r²SCAN+U run on Na2NiZr(P2O7)2 (P1) finished: atomic volume = 12 Å³/atom